Relaxed structures from a DFT study of HCl adsorbed on Si-terminated tetragonal WSi2(112) precovered with 7.2 N per nm²

They can include metastable forms and reference structures, such as a clean host or a free molecule. Learned potentials proposed many of the starting structures, and made any amorphous part.

A slab (ClHN9Si60W24), relaxed in rev-vdW-DF2 with the first 48 atoms held:
95
Lattice="12.8777 0 0 -3.2607 9.6582 0 0 0 25" pbc="T T F"
Si 3.079 3.092 6
Si 9.518 3.092 6
Si -0.154 6.311 6
Si 6.285 6.311 6
Si 3.051 9.531 6
Si 9.49 9.531 6
Si 5.51 2.3 6.67
Si 11.949 2.3 6.67
Si 2.276 5.519 6.67
Si 8.715 5.519 6.67
Si -0.957 8.739 6.67
Si 5.482 8.739 6.67
W 1.479 1.485 7.322
W 7.918 1.485 7.322
W 4.685 4.705 7.322
W 11.124 4.705 7.322
W 1.451 7.924 7.322
W 7.89 7.924 7.322
Si 3.887 0.671 7.973
Si 10.326 0.671 7.973
Si 0.654 3.89 7.973
Si 7.093 3.89 7.973
Si 3.86 7.109 7.973
Si 10.299 7.109 7.973
Si 3.085 3.098 8.643
Si 9.524 3.098 8.643
Si -0.148 6.317 8.643
Si 6.29 6.317 8.643
Si 3.057 9.537 8.643
Si 9.496 9.537 8.643
W 5.493 2.283 9.294
W 11.932 2.283 9.294
W 2.26 5.503 9.294
W 8.699 5.503 9.294
W -0.973 8.722 9.294
W 5.465 8.722 9.294
Si 1.462 1.468 9.946
Si 7.901 1.468 9.946
Si 4.668 4.688 9.946
Si 11.107 4.688 9.946
Si 1.435 7.907 9.946
Si 7.874 7.907 9.946
Si 3.893 0.676 10.616
Si 10.332 0.676 10.616
Si 0.66 3.896 10.616
Si 7.099 3.896 10.616
Si 3.866 7.115 10.616
Si 10.304 7.115 10.616
W 3.064 3.066 11.244
W 9.499 3.115 11.349
W -0.135 6.293 11.347
W 6.281 6.334 11.28
W 9.488 9.517 11.271
W 3.058 9.512 11.364
Si 5.491 2.28 11.931
Si 2.284 5.478 11.928
Si 8.683 5.586 11.881
Si -0.934 8.701 11.907
Si 5.504 8.761 11.924
Si 11.913 2.305 11.956
Si 4.669 4.703 12.415
Si 1.47 1.454 12.467
Si 7.906 7.999 12.58
Si 11.19 4.754 12.71
Si 7.993 1.549 12.764
Si 1.511 7.943 12.761
W 3.874 0.703 13.209
W 10.394 0.701 13.235
W 0.71 3.806 13.221
W 6.983 3.977 13.194
W 3.909 7.063 13.216
W 10.325 7.146 13.216
Si 9.4 3.631 13.918
Si -3.111 9.399 13.864
Si 6.527 0.054 14.006
Si 0.241 6.2 14.048
Si 2.715 2.663 14.128
Si 5.932 6.022 14.072
Si -0.845 8.792 14.548
Si 12.04 2.345 14.581
Si 5.326 2.783 14.632
Si 3.036 5.256 14.703
N 4.338 8.527 14.676
N 11.994 0.633 14.836
N 5.357 1.036 14.826
N 10.228 2.388 14.813
N 8.376 4.7 14.767
Si 8.525 6.432 14.824
N -1.003 7.093 14.791
N 1.322 5.21 14.926
Si 6.086 8.76 15.002
N 3.787 3.668 15.093
N 6.894 7.1 15.075
H 9.876 2.02 15.709
Cl 6.192 9.504 16.975

A slab (ClHN9Si60W24), relaxed in rev-vdW-DF2 with the first 48 atoms held:
95
Lattice="12.8777 0 0 -3.2607 9.6582 0 0 0 25" pbc="T T F"
Si 3.079 3.092 6
Si 9.518 3.092 6
Si -0.154 6.311 6
Si 6.285 6.311 6
Si 3.051 9.531 6
Si 9.49 9.531 6
Si 5.51 2.3 6.67
Si 11.949 2.3 6.67
Si 2.276 5.519 6.67
Si 8.715 5.519 6.67
Si -0.957 8.739 6.67
Si 5.482 8.739 6.67
W 1.479 1.485 7.322
W 7.918 1.485 7.322
W 4.685 4.705 7.322
W 11.124 4.705 7.322
W 1.451 7.924 7.322
W 7.89 7.924 7.322
Si 3.887 0.671 7.973
Si 10.326 0.671 7.973
Si 0.654 3.89 7.973
Si 7.093 3.89 7.973
Si 3.86 7.109 7.973
Si 10.299 7.109 7.973
Si 3.085 3.098 8.643
Si 9.524 3.098 8.643
Si -0.148 6.317 8.643
Si 6.29 6.317 8.643
Si 3.057 9.537 8.643
Si 9.496 9.537 8.643
W 5.493 2.283 9.294
W 11.932 2.283 9.294
W 2.26 5.503 9.294
W 8.699 5.503 9.294
W -0.973 8.722 9.294
W 5.465 8.722 9.294
Si 1.462 1.468 9.946
Si 7.901 1.468 9.946
Si 4.668 4.688 9.946
Si 11.107 4.688 9.946
Si 1.435 7.907 9.946
Si 7.874 7.907 9.946
Si 3.893 0.676 10.616
Si 10.332 0.676 10.616
Si 0.66 3.896 10.616
Si 7.099 3.896 10.616
Si 3.866 7.115 10.616
Si 10.304 7.115 10.616
W 3.06 3.074 11.255
W 9.485 3.118 11.334
W -0.135 6.296 11.347
W 6.294 6.315 11.265
W 9.484 9.517 11.264
W 3.052 9.525 11.375
Si 5.49 2.28 11.928
Si 11.909 2.315 11.937
Si 2.282 5.487 11.93
Si 8.695 5.578 11.869
Si -0.929 8.702 11.912
Si 5.493 8.742 11.952
Si 4.664 4.714 12.41
Si 1.448 1.455 12.482
Si 7.924 7.994 12.55
Si 11.182 4.76 12.706
Si 7.962 1.548 12.775
Si 1.527 7.956 12.788
W 3.867 0.717 13.209
W 0.683 3.805 13.223
W 6.973 3.984 13.201
W 3.927 7.084 13.203
W 10.325 7.152 13.213
W 10.374 0.726 13.264
Si 9.397 3.585 13.935
Si -3.113 9.415 13.865
Si 0.201 6.194 14.036
Si 6.435 0.067 14.073
Si 2.709 2.698 14.081
Si 5.915 6.006 14.081
Si 5.295 2.834 14.635
Si 5.903 8.601 14.618
Si -0.851 8.811 14.555
Si 11.963 2.373 14.684
N 8.365 4.718 14.704
Si 3.012 5.311 14.716
N 11.963 0.633 14.81
N 10.225 2.376 14.76
Si 8.511 6.451 14.816
N -1.011 7.114 14.797
N 5.305 1.104 14.864
N 1.298 5.21 14.902
N 4.173 8.582 14.874
N 3.749 3.699 15.11
N 6.865 7.091 15.094
H 2.695 2.777 16.807
Cl 1.84 1.947 17.347

A slab (ClHN9Si60W24), relaxed in rev-vdW-DF2 with the first 48 atoms held:
95
Lattice="12.8777 0 0 -3.2607 9.6582 0 0 0 25" pbc="T T F"
Si 3.079 3.092 6
Si 9.518 3.092 6
Si -0.154 6.311 6
Si 6.285 6.311 6
Si 3.051 9.531 6
Si 9.49 9.531 6
Si 5.51 2.3 6.67
Si 11.949 2.3 6.67
Si 2.276 5.519 6.67
Si 8.715 5.519 6.67
Si -0.957 8.739 6.67
Si 5.482 8.739 6.67
W 1.479 1.485 7.322
W 7.918 1.485 7.322
W 4.685 4.705 7.322
W 11.124 4.705 7.322
W 1.451 7.924 7.322
W 7.89 7.924 7.322
Si 3.887 0.671 7.973
Si 10.326 0.671 7.973
Si 0.654 3.89 7.973
Si 7.093 3.89 7.973
Si 3.86 7.109 7.973
Si 10.299 7.109 7.973
Si 3.085 3.098 8.643
Si 9.524 3.098 8.643
Si -0.148 6.317 8.643
Si 6.29 6.317 8.643
Si 3.057 9.537 8.643
Si 9.496 9.537 8.643
W 5.493 2.283 9.294
W 11.932 2.283 9.294
W 2.26 5.503 9.294
W 8.699 5.503 9.294
W -0.973 8.722 9.294
W 5.465 8.722 9.294
Si 1.462 1.468 9.946
Si 7.901 1.468 9.946
Si 4.668 4.688 9.946
Si 11.107 4.688 9.946
Si 1.435 7.907 9.946
Si 7.874 7.907 9.946
Si 3.893 0.676 10.616
Si 10.332 0.676 10.616
Si 0.66 3.896 10.616
Si 7.099 3.896 10.616
Si 3.866 7.115 10.616
Si 10.304 7.115 10.616
W 3.092 3.093 11.259
W 9.55 3.068 11.348
W 6.284 6.292 11.266
W 9.457 9.523 11.265
W 3.021 9.554 11.338
W -0.153 6.309 11.377
Si 11.975 2.284 11.904
Si 5.486 2.353 11.87
Si 8.746 5.482 11.908
Si -0.987 8.73 11.933
Si 5.44 8.74 11.93
Si 2.278 5.511 11.97
Si 1.442 1.504 12.436
Si 4.73 4.763 12.531
Si 7.863 7.892 12.501
Si 7.979 1.527 12.704
Si 11.228 4.736 12.78
Si 1.504 7.986 12.773
W 10.352 0.568 13.248
W 3.769 0.761 13.195
W 0.747 3.863 13.197
W 7.134 3.921 13.21
W 10.276 7.157 13.221
W 3.912 7.151 13.254
Si 6.194 0.346 13.938
Si 6.565 6.179 13.859
Si 9.906 2.977 13.972
Si -0.051 6.571 14.014
Si 2.714 2.766 14.092
Si 9.136 9.161 14.112
Si 2.737 5.308 14.526
Si 8.84 5.565 14.54
N 5.17 1.476 14.715
N 11.075 1.958 14.703
Si 5.488 8.78 14.666
Si -1.157 9.295 14.66
Si 5.325 3.204 14.809
N 8.701 3.867 14.786
N 5.499 7.044 14.814
N 3.753 8.789 14.764
N 0.936 5.381 14.931
N -1.154 7.562 14.883
Si -0.078 2.19 15.02
N 0.583 0.499 15.078
N 3.68 3.843 15.109
H 0.573 5.035 15.832
Cl 0.101 2.934 16.992

A slab (ClHN9Si60W24), relaxed in rev-vdW-DF2 with the first 48 atoms held:
95
Lattice="12.8777 0 0 -3.2607 9.6582 0 0 0 25" pbc="T T F"
Si 3.079 3.092 6
Si 9.518 3.092 6
Si -0.154 6.311 6
Si 6.285 6.311 6
Si 3.051 9.531 6
Si 9.49 9.531 6
Si 5.51 2.3 6.67
Si 11.949 2.3 6.67
Si 2.276 5.519 6.67
Si 8.715 5.519 6.67
Si -0.957 8.739 6.67
Si 5.482 8.739 6.67
W 1.479 1.485 7.322
W 7.918 1.485 7.322
W 4.685 4.705 7.322
W 11.124 4.705 7.322
W 1.451 7.924 7.322
W 7.89 7.924 7.322
Si 3.887 0.671 7.973
Si 10.326 0.671 7.973
Si 0.654 3.89 7.973
Si 7.093 3.89 7.973
Si 3.86 7.109 7.973
Si 10.299 7.109 7.973
Si 3.085 3.098 8.643
Si 9.524 3.098 8.643
Si -0.148 6.317 8.643
Si 6.29 6.317 8.643
Si 3.057 9.537 8.643
Si 9.496 9.537 8.643
W 5.493 2.283 9.294
W 11.932 2.283 9.294
W 2.26 5.503 9.294
W 8.699 5.503 9.294
W -0.973 8.722 9.294
W 5.465 8.722 9.294
Si 1.462 1.468 9.946
Si 7.901 1.468 9.946
Si 4.668 4.688 9.946
Si 11.107 4.688 9.946
Si 1.435 7.907 9.946
Si 7.874 7.907 9.946
Si 3.893 0.676 10.616
Si 10.332 0.676 10.616
Si 0.66 3.896 10.616
Si 7.099 3.896 10.616
Si 3.866 7.115 10.616
Si 10.304 7.115 10.616
W 3.057 3.073 11.251
W 9.486 3.117 11.335
W -0.134 6.296 11.348
W 6.297 6.315 11.261
W 9.486 9.517 11.265
W 3.048 9.529 11.377
Si 5.485 2.28 11.932
Si 11.908 2.312 11.938
Si 2.285 5.486 11.927
Si 8.695 5.577 11.868
Si -0.929 8.704 11.912
Si 5.493 8.741 11.955
Si 4.661 4.715 12.409
Si 1.454 1.46 12.486
Si 7.923 7.993 12.546
Si 11.182 4.758 12.707
Si 7.958 1.545 12.774
Si 1.533 7.958 12.788
W 3.864 0.723 13.223
W 0.681 3.802 13.233
W 6.973 3.982 13.197
W 3.932 7.085 13.188
W 10.327 7.15 13.214
W 10.371 0.721 13.261
Si 9.392 3.579 13.935
Si -3.12 9.413 13.856
Si 0.212 6.195 14.026
Si 6.434 0.065 14.083
Si 2.702 2.704 14.123
Si 5.918 6.006 14.07
Si -0.852 8.801 14.547
Si 5.292 2.841 14.631
Si 5.887 8.587 14.599
Si 11.953 2.369 14.668
N 8.364 4.713 14.707
N 11.967 0.63 14.815
N 10.217 2.369 14.764
Si 3.044 5.346 14.758
Si 8.507 6.447 14.811
N -1.005 7.104 14.797
N 5.31 1.111 14.873
N 1.321 5.209 14.876
N 4.157 8.567 14.897
N 3.763 3.723 15.095
N 6.862 7.087 15.094
Cl 3.402 6.514 17.246
H 2.989 5.466 17.89
